Ho6Mn23 (Fm-3m) by DFT-r2SCAN -> D_calc 7.32 g/cm³, decomposition energy ΔE_d (compound minus competing phases) -35 meV per atom, density of states at the Fermi level 0.42 per eV per atom
Ba5Y8Mn4O21 (I4/m) by DFT-r2SCAN -> magnetization M 0.00 Bohr magnetons per atom
ZnBe3Te4 (I-42m, No. 121) by DFT-r2SCAN -> magnetization M 0.00 Bohr magnetons per atom
TaMn2Pt9 (112) (P4/mmm, No. 123) by DFT-r2SCAN -> surface energy 1.92 J m⁻²
HgPdSeO6 (P-31c) by r2SCAN+rVV10 -> formation energy per atom -0.58 eV per atom
Cu2MgSnTe4 (I-42m, No. 121) by DFT-PBEsol -> cell volume per atom 29.3 Å3/atom
Nb3Sb2Te5 (I-43m, No. 217) by r2SCAN+D4 -> magnetization M 0.00 Bohr magnetons per atom
Ca3CoRhO6 (R-3c, No. 167) by DFT-r2SCAN -> formation energy per atom -2.27 eV per atom
K2MgBr4 (Cmmm, No. 65) by AFQMC on cohesion (with the RPA's size correction) -> E_coh (AFQMC) 3.16 eV per atom, ratio of the correlation contribution to the total cohesive energy 25.9 %
Ga2SiS (I-42d) by AFQMC on the volume (with the RPA's size correction) -> B_AFQMC 73.3 GPa, AFQMC equilibrium volume 21.37 Å3/atom, AFQMC volume correction -0.7 %
FeCoB2 (Pmc21) by the RPA on formation and cohesion (on r2SCAN's orbitals) (remark: from ferromagnetic hcp Co) -> E_f (RPA) -0.232 eV per atom
ScCoGa4 (Cmcm, No. 63) by DFT-r2SCAN -> cell volume per atom 15.7 Å3/atom
Mn2ZnC (P63/mmc) by DFT-r2SCAN (remark: the magnetic order is undecided) -> largest atomic magnetic moment 2.55 μB, spontaneous magnetization 0.00 T, unsigned degree of spin polarisation at E_F 0.00 %, energy of the lowest non-ferromagnetic order relative to the ferromagnetic state -3 meV per magnetic atom
CuZnTe2 (I-42d, No. 122) by the relaxation of a second structure type (r2SCAN+rVV10) -> DFT E_g(α-NaFeO2 type) − E_g(original phase) 0.00 eV, ΔV/V_0 (original phase → α-NaFeO2 type) -17.9 %
BaP3 (C2/m) by DFT-HSE06 -> calculated band-gap energy 1.17 eV
ZnAlSbTe (Pmn2_1, No. 31) by GLLB-SC -> calculated E_g (GLLB-SC) 2.26 eV
paraelectric lithium tantalate by r2SCAN+U -> formation energy per atom -3.02 eV per atom; vs measured: LiTaO3 (hexagonal, R3c): formation enthalpy = -1419.2 kJ/mol, or -2.9418 eV/atom (298 K)
WMoO4 (P-1) by HSEsol -> calculated lowest direct bandgap 0.62 eV, D_calc 8.73 g/cm³
Al4GeO8 (C2/m) by the RPA on formation and cohesion (on r2SCAN's orbitals) -> RPA atomization energy per atom 5.84 eV per atom, E_f (RPA) -3.04 eV per atom
BaCd2O3 (Pmmn, No. 59) by r2SCAN+rVV10 -> D_calc 7.18 g/cm³, decomposition energy ΔE_d (compound minus competing phases) 23 meV per atom, cohesive energy of the solid 4.07 eV per atom
TaRhGe (101) (Pnma, No. 62) by DFT-r2SCAN -> surface energy 2.39 J m⁻²
CsKTe3 (110) (Cmc2_1, No. 36) by DFT-r2SCAN -> IP 4.51 eV
Rb2Te2 (Pbam) by r2SCAN+rVV10 -> compression modulus 17 GPa
Ag3V4O12 (P1) by r2SCAN+U -> magnetization M 0.00 Bohr magnetons per atom